PbHg4SeTe4 [Imm2], on the lattice of CdHg4SeTe4 / HSE / computed minimum direct band gap: 1.282 eV
Rh5Cu4 [I4/mmm] / MACE-MPA-0 (machine-learned potential) / Voigt–Reuss–Hill shear modulus: 67.42 GPa / E_VRH: 180.0 GPa / elastic stiffness constant C11: 282.8 GPa / elastic stiffness constant C12: 110.8 GPa / elastic stiffness constant C13: 154.0 GPa / elastic stiffness constant C33: 233.7 GPa
Ti2ZrMoTe8 [P2/m] / rVV10 / cell volume per atom: 28 A^3/atom
Mg2Cu2BiSb [P-4m2] / r²SCAN+SOC / density of states within about 0.4 eV of the Fermi energy: 0.131 states/eV per atom
SmAgO2 [R-3m] / MACE-MPA-0 (machine-learned potential) / cell volume per atom: 18 A^3/atom
CoCuAuNi2 [P4mm] / GGA-PBEsol / cell volume per atom: 12 A^3/atom
wurtzite-derived Mg2PN3, +0.75% [001] uniaxial strain / N12 / median optical transition energy E_med: 9.178 eV / strain energy per atom: 0.263 meV per atom / σ_uniaxial (tensile > 0): 1.228 GPa
K2PdNiH6 [P-3m1] / OFR2 / cell volume per atom: 13 A^3/atom
AuAgC4P4 [P2/c] / HSE / computed bandgap: 1.9 eV
NiPtCu12 [P-1] / r²SCAN / unit cell dimension a: 4.406 Å / cell parameter along the b axis: 5.137 Å / c-axis length: 8.003 Å / crystal density: 10.32 g/cm³ / avg. NN distance r_NN: 2.514 Å
AgZn2GaO4 [I-42m] / HSE / computed bandgap: 1.6 eV
CsAuS2 [Cmcm] / GGA-PBEsol / cell volume per atom: 37 A^3/atom
Ba2ScTaO6 [P4/mmm] / TPSS (remark: doubtful: it includes the strain energy of another functional's geometry) / E_f: -3.2 eV atom⁻¹
MgNi2O4 [Cmcm] / HSE / largest on-site spin moment: 0.962 Bohr magnetons
Zn4InAlO7 [P63/mmc], -2.4% uniaxial strain along [1-100], other dimensions held / r²SCAN / avg. NN distance r_NN: 1.941 Å / shortest bond length from Zn to its first coordination sphere: 1.949 Å / distance from zinc to the furthest atom in its first coordination sphere: 1.972 Å
W2MoS4Te2 [Cm], +2% uniaxial strain along [010] / optB88-vdW / computed bandgap: 0.7 eV